Calculated properties

| compound | symmetry | system | functional | remark | in-plane Cauchy stress (σ_1 + σ_2)/2 under 14% biaxial strain [GPa] | in-plane Cauchy stress (σ_1 + σ_2)/2 under 16% biaxial strain [GPa] | in-plane Cauchy stress (σ_1 + σ_2)/2 under 18% biaxial strain [GPa] | in-plane Cauchy stress (σ_1 + σ_2)/2 under 20% biaxial strain [GPa] | in-plane Cauchy stress (σ_1 + σ_2)/2 under 22% biaxial strain [GPa] | in-plane Cauchy stress (σ_1 + σ_2)/2 under 24% biaxial strain [GPa] |
|---|---|---|---|---|---|---|---|---|---|---|
| TaAl3 | I4/mmm | D022 structure, in biaxial tension in (110), equal strains in the plane, free along its normal | DFT (PBEsol) | past the first instability in r2SCAN | 24.1 | 24.8 | 25.1 | 25.1 | 24.8 | 24.4 |